crystal & symmetry & system & method & remark & result \\
\hline
Föppl-structure LiO & - & Bi at the Li position (site 2 of 2), 1 in every 16 substituted & r2SCAN+rVV10 & doubtful: the moment doesn't fit the electron count, so bands are partly filled on this k-mesh & total magnetization of the cell 0.738 Bohr magnetons; max. atomic spin moment m$_s$ 0.407 Bohr magnetons \\
O$_4$ScVZn & Imma & N at the O position (next to 2 Sc, 1 V and 1 Zn), 1 in every 16 substituted & HSEsol & - & total magnetization of the cell 7 Bohr magnetons; max. atomic spin moment m$_s$ 1.637 Bohr magnetons \\
AuBr$_4$Cl$_2$CuRb$_2$ & I4/mmm & S at the Br position, 1 in every 12 substituted & DSH & - & total magnetization of the cell 1 Bohr magnetons; max. atomic spin moment m$_s$ 0.802 Bohr magnetons \\
AuSbSr$_2$ & Fm-3m & neutral Au-site vacancy, 32-atom simulation cell & r2SCAN & doubtful & total magnetization of the cell 0.926 Bohr magnetons \\